Computed values

Sc2CaSi2O8 (P-3c1) / PBEsol0 / calculated bandgap energy 7.0 eV
AlScN2 (R-3m) / DFT-r2SCAN / E − E(Cm ordering) -29.29 meV/atom